According to vdW-DF-cx, monoclinic CsCr5S8 (C2/m) (remark: not the ground state) has a largest local spin magnetic moment μ_spin of 3.079 μB.
According to r²SCAN+D3(BJ), a Hf substitutional on Zr (site 3 of 3) in monoclinic ScZr5N6 (C2/m) (1/15 substitution) has a D(E) averaged from about 0.4 eV below to about 0.4 eV above E_F of 0.291 states/eV per atom.
According to PET-OMat-S (machine-learned potential), a Lu substitutional on Pu in NaCl-type plutonium telluride (1/16 substitution) has a substitutional energy of 0.07 eV.
According to r²SCAN, a Ge substitutional on Si (5-fold site) in tetragonal SrPdSi3 (I4mm) (1/27 substitution) has a substitutional energy of 0.00 eV.
At the WC level, cubic Y2FeGa6 (Fm-3m) shows a total magnetic moment per atom of 0.19 μB per atom.
According to PET-OMat-S (machine-learned potential), orthorhombic AgCu2Al3In (Amm2) (remark: doubtful: the cell and its end members may not have kept one structure) has an AgCu2Al4–AgCu2In4 mixing energy (I4mm endmembers as reference) of 48.62 meV per atom.
At the PBEsol level, the rhombohedral La2RhSe (11-20) surface (R-3m) (8.2 Å thin film) shows a D(E) averaged from about 0.2 eV below to about 0.2 eV above E_F of 0.672 states/eV per atom.
At the r²SCAN+D3(BJ) level, a (010)-oriented surface of blossite (copper divanadate) (10.2 Å thin film) (remark: not the ground state) shows a surface energy per unit area of 0.66 J/m².